First-principles data

Formula & Space group & Theory & Result \\
\hline
orthorhombic Y₃Fe & Pnma & r²SCAN & minimum Y–Fe interatomic distance 2.73 Å \\
cubic Ba₂ZrVS₆ & Fm-3m & r²SCAN & minimum V–S interatomic distance 2.37 Å; minimum Zr–S interatomic distance 2.51 Å; minimum Ba–S interatomic distance 3.45 Å \\
cubic Sc₃CuN & Pm-3m & r²SCAN & minimum Sc–N interatomic distance 2.18 Å; minimum Sc–Cu interatomic distance 3.09 Å \\
orthorhombic HfTi₅Pt₆ & Cmmm & r²SCAN & d_NN(Ti–Ti) 2.70 Å; minimum Ti–Pt interatomic distance 2.75 Å; minimum Hf–Pt interatomic distance 2.82 Å \\